Crystal & Case & Functional & Remark & Stable charge across the gap of amorphous In3GaZn2O8 [e] \\
\hline
In-site W with added H close to the a-HfO$_{2}$/a-In$_{3}$GaZn$_{2}$O$_{8}$ interface & 1.3 Å into the a-In$_{3}$GaZn$_{2}$O$_{8}$ from interface 1 & hybrid DFT (HSE06) & one site in one model; shallow levels aren't counted; includes a wider rearrangement of the stack; its depth differs with its charge & 4 \\